{"formula": "C22H10Cl4N2", "sg": "P-1, triclinic", "xc": "SOGGA", "me* [m₀]": 2.28}
{"formula": "Hf3S3Se2Te", "sg": "Cm, monoclinic", "xc": "r2SCAN+D3(BJ)", "remark": "doubtful: the gap is so narrow that the bands may be inverted", "me* [m₀]": 1.07}
{"formula": "C12H12S4", "sg": "P2_1/c, monoclinic", "case": "at 2 gigapascals", "xc": "r2SCAN+D4", "me* [m₀]": 9.19}
{"formula": "W2MoSe6", "sg": "P-6m2, hexagonal", "case": "at 2 gigapascals", "xc": "optB88-vdW", "me* [m₀]": 0.58}
{"formula": "C12H6N2O2S", "sg": "P21/c", "case": "at 4 GPa", "xc": "rVV10", "me* [m₀]": 3.30}
{"formula": "Mg2HfZrN4", "sg": "P2/m, monoclinic", "xc": "GLLB-SC", "remark": "doubtful", "me* [m₀]": 0.42}
{"formula": "K2ZnCl2Br2", "sg": "I4/mmm, tetragonal", "xc": "LDA+U", "me* [m₀]": 0.44}
{"formula": "C4O2Se4", "sg": "P2_1/c, monoclinic", "case": "(010)-plane biaxial strain: -0.75%", "xc": "HSE06+D3", "me* [m₀]": 2.45}
{"formula": "C24H28N2O4", "sg": "C2/c, monoclinic", "case": "at 3 gigapascals", "xc": "r2SCAN+D3(BJ)", "me* [m₀]": 1.32}
{"formula": "C20Br14N4", "sg": "P-1", "case": "at 3 GPa", "xc": "r2SCAN+D3(BJ)-ATM", "me* [m₀]": 1.53}
{"formula": "HgMg4S5", "sg": "I-4", "case": "+4.5% uniaxial strain along [110], other dimensions held", "xc": "DFT (PBEsol)", "me* [m₀]": 0.25}
{"formula": "Hg4Se3S", "sg": "Cc", "xc": "rev-vdW-DF2", "me* [m₀]": 0.43}